AlH3(N(CH3)3) adsorbed on Al-terminated θ-CuAl2(001) precovered with 2.2 Me-amd per nm², 1.83 nm² cell, Me-amd: N,N'-dimethylacetamidinate
functional: RPBE//rev-vdW-DF2
remark: the same calculation in rev-vdW-DF2 missed its lab check on clean surfaces; the layer has a lower arrangement that the search missed; the clean surface's cell may differ in width
change in adsorption energy from the clean surface (positive if weaker): 1.76 eV

the aqueous cleavage of the Si-O bond of Si(OH)3-OPO(OH)2 (a cluster model of phosphosilicate glass) by HF with H3PO4, 3 further explicit waters, etchant at 1 mol/L, its parts already together, associative path
functional: ωB97M-V/C-PCM//B3LYP-D4
remark: this method missed its lab check
Gibbs energy barrier at 25 °C (largest rise from the reactants or any minimum reached first): 51.4 kJ/mol
log10 of the Eyring rate per bond in s⁻¹ (25 °C, 1 mol/L of preassociated etchant): 3.8

Br_Si defect 5.0 Å beneath the Si/Ti-terminated (210) surface of TiSi, a > c > b
functional: RPBE on rescaled rev-vdW-DF2 geometries
remark: the same calculation in rev-vdW-DF2 missed its lab check on pure metals
substitution energy (Br taken from gaseous HBr minus ½ H2, Si returned to solid Si): 3.62 eV

the aqueous cleavage of the Si-O bond of SiF3-OSiH3 (a cluster model of SiO2) by HF, 6 further explicit waters, etchant at 1 mol/L, associative path
functional: ωB97M-V/SMD//B3LYP-D4
remark: this method missed its lab check
Gibbs energy of the reactant complex relative to the separated reactants (25 °C): 26.9 kJ/mol
Gibbs energy of the first intermediate relative to the separated reactants (adduct, 25 °C): -12.3 kJ/mol
Gibbs energy of the second transition state relative to the separated reactants (Si-O forms, 25 °C): 12.5 kJ/mol
Gibbs energy of the second intermediate relative to the separated reactants (adduct, 25 °C): -4.8 kJ/mol
Gibbs energy of the third intermediate relative to the separated reactants (adduct, 25 °C): -11.9 kJ/mol
Gibbs energy of the fourth transition state relative to the separated reactants (Si-O breaks and H transfer, 25 °C): 11.7 kJ/mol

(-111)-oriented monoclinic ZrO2 after surface hydroxylation (4.5 × 10¹⁴ OH/cm² in bridging sites), C atom (bonded to H, N and C, and to Zr of the surface) of intact adsorbed pyrrole, surface coverage 0.75 nm⁻²
functional: PBEsol ΔSCF on r2SCAN+rVV10 geometries
remark: not checked against measurements
core-level C 1s binding-energy shift (relative to C bonded to H, N and C in gaseous pyrrole): -1.04 eV

outward diffusion of O at the Si-terminated C49-TiSi2(021) surface, axes a < c < b, the most weakly bound atom of an adsorbed layer of 9.8 O atoms/nm² (8 per cell), with the others left on the surface, from its most stable site up to 2.37 Å deep to that on the surface
functional: RPBE on rescaled rev-vdW-DF2 geometries
remark: not checked against measurements; the real surface would probably be partly covered by its own adatoms; the layer reconstructs the surface, and other reconstructions may be lower; a whole plane shifted sideways, so it may depend on the slab's size; metastable, as a structure with another adatom moved lies over 1 eV lower; the highest saddle may be that of a move along the surface; not the effective barrier, as the route passes a lower minimum that would trap the atom
energy of the saddle point relative to the starting site (without zero-point energy): 0.32 eV

an α-In2Se3-type monolayer of Ga2O3, in a form that is polar, but stacked as AbBaC, on its own relaxed lattice
functional: LDA
remark: not checked against measurements
energy relative to the polar form: 3.72 meV per 5-atom cell

platinum dialuminide (#225), Hf_Pt defect
functional: r2SCAN
remark: not checked against measurements
solution energy (against bulk Hf and bulk Pt): 4.89 eV

(2×1)-reconstructed Si(100) surface with each dimer atom capped by one F, surface Si atom (bonded to F and 3 Si, and to N of the adsorbate; 1.1 Å below the adsorbate-free surface's top heavy atom) beside intact adsorbed Ta(NMe2)5, surface coverage 0.85 nm⁻²
functional: r2SCAN+rVV10
remark: at best metastable, as a reacted form is lower
bond length Si-F: 1.93 Å
shortest bond length Si-Si: 2.39 Å
longest bond length Si-Si: 2.55 Å
bond length Si-N (to the adsorbate): 1.88 Å

iridium (#225), substitutional-interstitial Mn-C pair (Mn on the Ir site), supercell size: 108 sites
functional: r2SCAN
remark: not checked against measurements; the functionals find different magnetic states; only an order of magnitude, with no vibrational entropy
log10 of the equilibrium pairing constant (the pairs' concentration over the product of the lone atoms', all per host atom, in dilute solution at 100 °C): 5.0
log10 of the equilibrium pairing constant (the pairs' concentration over the product of the lone atoms', all per host atom, in dilute solution at 400 °C): 3.2

wurtzite aluminium nitride, Ge_Al-Ca_Al pair, charge +1, spin 1/2, about C1 symmetry, nucleus: N with 3 Al at 1.90 to 1.94 Å and 1 Ca at 2.21 Å, with the most spin
functional: DD-PBE0 on HSE06 geometries
isotropic ¹⁴N hyperfine coupling a: 23.4 MHz
axial ¹⁴N hyperfine coupling b (A∥ = a + 2b): 36.0 MHz
quadrupole coupling eQVzz/h of ¹⁴N: 5.15 MHz
net spin on the atom (in its Voronoi cell): 0.757 electrons

the aqueous oxidation of the Si-Ge bond of Si(GeH3)3-GeH3 (a cluster model of SiGe) by H2O2 with F⁻, 3 further explicit waters, etchant at 1 mol/L, its parts already together, multistep oxidation
functional: PBE0-D3(BJ)/SMD//B3LYP-D4
remark: this method missed its lab check; ωB97M-V's barriers for Ge and SiGe are far above those from measured etch rates
Gibbs energy barrier at 25 °C (largest rise from the reactants or any minimum reached first): 107.6 kJ/mol
log10 of the Eyring rate per bond in s⁻¹ (25 °C, 1 mol/L of preassociated etchant): -6.1

non-crystalline In–Ga–Zn oxide with [In]:[Ga]:[Zn] = 2:3:1, Zn atom (bonded to 4 O; 2.65 Å from the defect) at interstitial H (charge -1; as a hydroxyl; nearest metals Zn at 2.3 Å, Zn at 2.4 Å, Ga at 2.5 Å, Ga at 2.6 Å and Zn at 2.7 Å)
functional: HSE06 on r2SCAN geometries
remark: such values missed their lab check; a learned potential made the glass; metals trap two of the electrons, and in HSE06 such forms are almost never as stable as charge +1
quadrupole coupling C_Q of ⁶⁷Zn: -12.0 MHz

interstitial H in non-crystalline Ga-Zn oxide of metal ratio Ga:Zn = 1:1, independent structural model 8 with 162 atoms
functional: DD-PBE0 + transition-state theory with r2SCAN prefactors
remark: a learned potential made the glass; the activation energy is too high, to judge by measurements
log10 of the defect's diffusivity in cm²/s (at 100 °C, Fermi level at the conduction band minimum, with trapping at charge -1): -19.0

the gas-phase ligand exchange ReF6 + Al(CH3)2Cl → ReClF5 + Al(CH3)2F
functional: r2SCAN-D4//ωB97X-D3(BJ)
remark: not checked against measurements; strong spin-orbit coupling is left out
reaction enthalpy at 298 K: -15.4 kJ/mol

a Si dangling bond (backed by two C and one N) with added SH near the interface of nitrided SiO2 on 4H-SiC(11-20), 0.7 Å into the 4H-SiC from interface 2
functional: HISS
remark: one site in one model; the site was built around H, so may be tight; a lower structure may be missing; not checked against measurements
binding energy (positive if bound) relative to a free SH radical (charge +1 before and after): 0.74 eV
binding energy (positive if bound) relative to a free SH radical (charge 0 before and after): 2.75 eV
binding energy (positive if bound) relative to a free SH radical (Fermi level at the VBM of 4H-SiC): 1.09 eV
binding energy (positive if bound) relative to a free SH radical (Fermi level at mid-gap of 4H-SiC): 2.75 eV
binding energy (positive if bound) relative to a free SH radical (Fermi level at the CBM of 4H-SiC): 2.30 eV

a free-standing (001) film of 6 cation layers cut from polar orthorhombic (Pca21) ZrO2, polar axis c, 1×2 cell, with 2 × (OH⁻ added on the positive face and H⁺ added on the negative face), doped with 1 Ca for Zr and 1 O vacancy per 53 Å² cell, dopants in the middle layers
functional: r2SCAN+rVV10
remark: not checked against measurements; includes a rearrangement of a face
solution energy (taking up rock-salt CaO and giving off monoclinic ZrO2): 0.026 eV per Ca

bare bixbyite In2O3(111), recoil ejection of In from the surface, In recoil perpendicular to and away from the surface, site 0.87 Å below the outermost atom, 5 In–O surface bonds, cell area 1.78 nm², 0 K
functional: r2SCAN+rVV10 on r2SCAN geometries
remark: not checked against measurements
frozen-atom removal energy (to take neutral In far away with every atom frozen): 12.22 eV

shorted capacitor of tetragonal (P4mm) PbTiO3 (001) on SrO-ended SrRuO3(001) and under SrO-ended SrVO3(001), 17 cation planes thick, ending in TiO2, cubic perovskite SrRuO3 and cubic perovskite SrVO3 strained to fit the film, abrupt single-domain model, polarized away from the top interface, reached by spontaneous reversal from the opposite polarity
functional: RPBE on r2SCAN+rVV10 geometries
remark: not checked against measurements; carriers spilled into the film in r2SCAN+rVV10, so barriers and fields reflect a pinned band edge, not the interface
out-of-plane electric field in the film (negative if it opposes the polarization): -3.4 MV/cm

otherwise clean Ge(001)-2×1, reaction GeH2* → GeH* + H* (decomposition of an adsorbed fragment; the group's H moves to a surface Ge atom that is bonded to its site) bridging neighbouring atoms of two dimers in one row (Ge and Ge), 2.56 nm² cell
functional: r2SCAN+rVV10
remark: not checked against measurements; other bonds change too; the surface rearranged as it relaxed
reaction energy: -0.47 eV

the gas-phase dissociative ionization e⁻ + MgCp(CF3) → Mg(CF3)⁺ + Cp + 2 e⁻
functional: PBE0-D3(BJ)//ωB97X-D3(BJ)
remark: not checked against measurements
thermochemical threshold energy at 0 K: 11.06 eV

OH-terminated α-cristobalite SiO2(101) with 4.9 single Si-OH groups per nm², band of the antisymmetric deformation of CH3 bonded to O (2 modes per cell) at the reacting site after the step O-H* + SiMe3(OMe) → O-SiMe2(OMe)* + CH4, slab model with a cell area of 1.6 nm²
functional: rev-vdW-DF2
remark: such values missed their lab check in r2SCAN+rVV10; the product may have lower forms
harmonic wavenumber (intensity-weighted mean): 1446 cm-1

amorphous Ga-Zn oxide (Ga:Zn = 1:2), O atom (neighbours Zn at 1.80 Å (which has 3 O), Ga at 1.89 Å (4 O), Zn at 1.99 Å (5 O), Zn at 2.16 Å (4 O); 3.59 Å from the defect) at an O vacancy (charge +2; the missing O was bonded to 1 Ga and 3 Zn; nearest metals Zn at 2.5 Å, Zn at 2.7 Å, Zn at 2.8 Å, Zn at 2.9 Å and Ga at 3.0 Å), 1 eV broadening, energy scale calibrated to ZnO's measured peak
functional: LAK with a full core hole on r2SCAN geometries
remark: such values missed their lab check; a learned potential made the glass; includes a lasting rearrangement of the glass
onset of the O K-edge absorption (where the cross-section reaches 0.25 Mb): 531.83 eV
centroid of the O K-edge absorption (over 528 to 548 eV): 538.85 eV
peak energy of the O K-edge absorption (1st of 2 peaks): 537.6 eV
peak energy of the O K-edge absorption (2nd of 2 peaks): 541.8 eV

ZnI(a) → Zn(a) + I(a) dissociation step on the Mo(110) facet
functional: harmonic transition-state theory on r2SCAN+rVV10//rev-vdW-DF2
remark: the same calculation in rev-vdW-DF2 missed its lab check on barriers
log10 of the backward rate constant in s⁻¹ (300 °C, per site at unit coverages): 9.6